Compound	Space group	Theory	Result
Y12Ni6Si	Im-3	r2SCAN	elastic stiffness constant C11 96.4 GPa; elastic stiffness constant C12 42.8 GPa; elastic stiffness constant C44 23.6 GPa
tetragonal Cu2Si	I4_1/amd	r2SCAN	atomic volume 11.9 Å³ per atom
cubic calcium zirconium hexafluoride	Fm-3m	r2SCAN + SOC	VB split-off energy 0.032 eV; spin-orbit-induced spin splitting in the valence band 0.00 meV; valence-band spin-splitting coefficient α 0.00 eV Å; conduction-band split-off energy 0.099 eV; magnitude of the conduction-band spin splitting 0.00 meV
Pd3AuSn	C2/c	r2SCAN	occupation n_5p per Sn atom 2.6; occupied Sn 5p band centre relative to E_F -4.21 eV